Q: What does DFT (r2SCAN) give for trigonal Sr2Bi2Te5 [P-3m1]?
A: The density is 6.13 g cm⁻³, the decomposition energy (negative if stable) is 36 meV/atom and the cohesive energy of the solid is 3.19 eV per atom.

Q: What does optB86b-vdW give for In3Te4 [R-3m]?
A: The density is 6.56 g cm⁻³, the decomposition energy (negative if stable) is -7 meV/atom and the total density of states (TDOS) at E_F is 0.22 per eV per atom.

Q: What does DFT (r2SCAN) give for orthorhombic Nb4PTe4 [Pbam]?
A: The density is 6.05 g cm⁻³, the decomposition energy (negative if stable) is -58 meV/atom, the cohesive energy of the solid is 4.98 eV per atom and the total density of states (TDOS) at E_F is 0.32 per eV per atom.

Q: What does r2SCAN+rVV10 give for CdIn4Sb4Se [R3m]?
A: The density is 5.64 g cm⁻³, the decomposition energy (negative if stable) is 18 meV/atom and the cohesive energy of the solid is 2.87 eV per atom.

Task: estimate the DFT (r2SCAN) result for Ba2LuAuO4 [P4/mmm].
Answer: density 7.61 g cm⁻³, decomposition energy (negative if stable) 4 meV/atom and cohesive energy of the solid 5.57 eV per atom

Task: estimate the rev-vdW-DF2 result for rhombohedral SbAsTeSe2 [R3m].
Answer: density 6.00 g cm⁻³ and decomposition energy (negative if stable) -5 meV/atom

Task: estimate the r2SCAN0 result for tetragonal Ba23Sr8AgO32 [P4/mmm].
Answer: density 5.86 g cm⁻³ and decomposition energy (negative if stable) 62 meV/atom

Task: estimate the DFT (r2SCAN) result for hexagonal CaYIn [P63/mmc].
Answer: density 4.63 g cm⁻³, cohesive energy of the solid 3.38 eV per atom and total density of states (TDOS) at E_F 0.149 per eV per atom

Q: What does r2SCAN+U give for trigonal MnSb2O6 [P321]?
A: The density is 6.13 g cm⁻³ and the decomposition energy (negative if stable) is -39 meV/atom.

Task: estimate the DFT (r2SCAN) result for hexagonal Ce3Al [P63/mmc].
Answer: density 7.03 g cm⁻³, decomposition energy (negative if stable) 17 meV/atom, cohesive energy of the solid 4.09 eV per atom and total density of states (TDOS) at E_F 1.79 per eV per atom
When it is measured, the density is 6.342 g/cm³ (hexagonal, X-ray density).

Q: What does DFT (r2SCAN) give for chalcopyrite CuGaSe2 [I-42d]?
A: The density is 5.55 g cm⁻³ and the cohesive energy of the solid is 3.52 eV per atom.
In the lab, CuGaSe2 (I-42d) shows a density of 5.56 g/cm³ (chalcopyrite) and a cohesive energy of 3.456 eV per atom (heat of atomization).

Task: estimate the DFT (r2SCAN) result for cubic CaSiO3 perovskite.
Answer: density 4.24 g cm⁻³, decomposition energy (negative if stable) 195 meV/atom and cohesive energy of the solid 6.14 eV per atom
As measured, CaSiO3 (Pm-3m) has a density of 4.23 g/cm³ (perovskite, 298 K).

Task: estimate the DFT (r2SCAN) result for orthorhombic HfRuSi [Ima2].
Answer: density 11.00 g cm⁻³, decomposition energy (negative if stable) -105 meV/atom, cohesive energy of the solid 6.77 eV per atom and total density of states (TDOS) at E_F 0.32 per eV per atom

Q: What does DFT (PBEsol) give for trigonal Ba4Ni2Zn [P-3m1]?
A: The density is 4.85 g cm⁻³, the decomposition energy (negative if stable) is 1 meV/atom and the total density of states (TDOS) at E_F is 1.08 per eV per atom.

Task: estimate the r2SCAN+U result for triclinic Ba16Co15RhO48 [P-1].
Answer: density 6.12 g cm⁻³ and decomposition energy (negative if stable) 2 meV/atom

Task: estimate the hybrid DFT (HSE06) result for triclinic SrLa17Sc6O36 [P1].
Answer: density 5.54 g cm⁻³ and decomposition energy (negative if stable) 56 meV/atom

Q: What does r2SCAN+rVV10 give for hexagonal InMo3Te3 [P63/m]?
A: The density is 7.32 g cm⁻³, the decomposition energy (negative if stable) is -8 meV/atom and the cohesive energy of the solid is 4.27 eV per atom.

Q: What does DFT (PBEsol) give for orthorhombic TaW3B4 [Pmm2]?
A: The density is 15.40 g cm⁻³, the decomposition energy (negative if stable) is 10 meV/atom and the total density of states (TDOS) at E_F is 0.32 per eV per atom.

Task: estimate the r2SCAN+rVV10 result for orthorhombic Ca2SiO4 [Imma].
Answer: density 3.31 g cm⁻³, decomposition energy (negative if stable) 127 meV/atom and cohesive energy of the solid 6.19 eV per atom
Experimentally, Ca2SiO4 (phase not stated) has a density of 2.97 g/cm³ (293 K, approximate).

Task: estimate the DFT (r2SCAN) result for monoclinic Ag7In(P2O7)4 [C2].
Answer: density 4.73 g cm⁻³, decomposition energy (negative if stable) 22 meV/atom and cohesive energy of the solid 4.60 eV per atom

Task: estimate the r2SCAN+rVV10 result for trigonal In2SnSe [P-3m1].
Answer: density 5.88 g cm⁻³, decomposition energy (negative if stable) 154 meV/atom, cohesive energy of the solid 3.05 eV per atom and total density of states (TDOS) at E_F 0.21 per eV per atom

Task: estimate the DFT (r2SCAN) result for Ba2Pt [R-3m].
Answer: density 5.65 g cm⁻³, decomposition energy (negative if stable) -38 meV/atom, cohesive energy of the solid 3.97 eV per atom and total density of states (TDOS) at E_F 0.46 per eV per atom

Task: estimate the r2SCAN+rVV10 result for triclinic Ca2Bi10O17 [P1].
Answer: density 8.38 g cm⁻³, decomposition energy (negative if stable) 38 meV/atom and cohesive energy of the solid 4.29 eV per atom

Task: estimate the r2SCAN+rVV10 result for monoclinic CdZn2Se3 [Cc].
Answer: density 5.48 g cm⁻³, decomposition energy (negative if stable) 7 meV/atom and cohesive energy of the solid 2.92 eV per atom

Task: estimate the r2SCAN+rVV10 result for hexagonal VWSe4 [P-6m2].
Answer: density 7.40 g cm⁻³, decomposition energy (negative if stable) 4 meV/atom, cohesive energy of the solid 4.75 eV per atom and total density of states (TDOS) at E_F 0.07 per eV per atom

Q: What does r2SCAN+rVV10 give for monoclinic Tl2LaAg2Te4 [C2/m]?
A: The density is 7.57 g cm⁻³, the decomposition energy (negative if stable) is 37 meV/atom, the cohesive energy of the solid is 3.48 eV per atom and the total density of states (TDOS) at E_F is 0.43 per eV per atom.

Q: What does DFT (r2SCAN) give for cubic Fe7Co24Ge [Pm-3m]?
A: The density is 8.78 g cm⁻³, the decomposition energy (negative if stable) is 105 meV/atom, the cohesive energy of the solid is 4.69 eV per atom and the total density of states (TDOS) at E_F is 0.49 per eV per atom.

Task: estimate the r2SCAN+rVV10 result for Pb31WSe32 [Fmm2].
Answer: density 8.26 g cm⁻³, decomposition energy (negative if stable) 50 meV/atom, cohesive energy of the solid 3.60 eV per atom and total density of states (TDOS) at E_F 0.11 per eV per atom

Q: What does DFT (PBEsol) give for Cu2ZrSn [P63/mmc]?
A: The density is 8.50 g cm⁻³, the decomposition energy (negative if stable) is 12 meV/atom and the total density of states (TDOS) at E_F is 0.23 per eV per atom.

Q: What does DFT (r2SCAN) give for cubic Sc6Rh7Ga16 [Fm-3m]?
A: The density is 7.48 g cm⁻³, the decomposition energy (negative if stable) is 57 meV/atom, the cohesive energy of the solid is 4.44 eV per atom and the total density of states (TDOS) at E_F is 0.54 per eV per atom.

Q: What does DFT (r2SCAN) give for In12Ta(PF6)11F6 [P-3m1]?
A: The density is 3.72 g cm⁻³, the decomposition energy (negative if stable) is 37 meV/atom and the cohesive energy of the solid is 4.09 eV per atom.

Task: estimate the DFT (r2SCAN) result for CaRh2O4 [Pnma].
Answer: density 6.79 g cm⁻³, decomposition energy (negative if stable) -45 meV/atom and cohesive energy of the solid 5.14 eV per atom